Simulation summary

DFT-HSE06 gives a Cd substitutional on Zn in Hf3PtCu2Zn3 (P-62m, hexagonal) (dopant: Cd, 11.1%) a density of states within about 0.4 eV of the Fermi level of 0.551 states/eV per atom.

HISS gives Hf2Zr2NbN5 (C2, monoclinic) a density of states within about 0.4 eV of the Fermi level of 0.283 states/eV per atom.

OFR2 predicts that Mg2CdY3Cu3 (Amm2, orthorhombic) has a density of states within about 0.4 eV of the Fermi level of 0.779 states/eV per atom and an energy of mixing from MgYCu and CdYCu in the P-62m structure of -5.292 meV/atom.

HSE12s gives ordered InAs0.25Sb0.75 (P3m1, trigonal) a density of states within about 0.4 eV of the Fermi level of 0.039 states/eV per atom.

DFT-PBEsol gives Na substituting for Nb in NbS (P-3m1) (1 in 18) a density of states within about 0.4 eV of the Fermi level of 0.558 states/eV per atom.

DFT-r2SCAN predicts that Ti2IrPdCu2Al2 (P-4m2, tetragonal) has a density of states within about 0.4 eV of the Fermi level of 0.514 states/eV per atom.

r²SCAN+D3(BJ) gives Pd4AgO8 (C2/m, monoclinic) a density of states within about 0.4 eV of the Fermi level of 0.520 states/eV per atom.

r²SCAN+SOC gives P substituting for C in Ti3TaC (C2/m) (1 in 6) a density of states within about 0.4 eV of the Fermi level of 0.938 states/eV per atom.